Computed values

DFT (r2SCAN) gives Y<sub>2</sub>Cu<sub>2</sub>SnGe (P3m1, trigonal) a modulus of rigidity of 57.1 GPa, a Young's modulus (Y) of 141 GPa, a Poisson's ratio of 0.24, a ρ<sub>calc</sub> of 6.81 g/cm^3, a bulk modulus B of 87.5 GPa and a universal anisotropy index A^U of 0.35.
r²SCAN + SOC gives NaLiHg2F6 (R-3) an energy separation of the spin-split valence bands of 0.00 meV, a coefficient α of the SOC-induced valence-band spin splitting of 0.00 eV Å, a conduction-band spin splitting of 0.00 meV and a conduction-band spin-splitting coefficient α of 0.00 eV Å.